Ta6Ru5Rh in C2/m, no. 12, (110) surface plane, d_slab = 8.1 Å by DFT-PBEsol → theoretical band-gap energy 0.00 eV
CaCu2GeS4 in I-42m, no. 121, phosphorus substitutional on sulfur (P_S), substitution level 1/16 by DFT-PBEsol → total magnetic moment per cell 0.977 μB, maximum atom-resolved spin moment 0.129 μB
ZrI2Cl in Amm2, no. 38 by r²SCAN+D3(BJ)-ATM → enthalpy of formation -1.62 eV per atom
r-BN in R3m by r²SCAN+rVV10 → a-axis lattice constant 2.500 angstrom, c lattice constant 9.760 angstrom; vs experimental value: a = 2.504, c = 10 Å (r-BN, 298 K, X-ray structural analysis)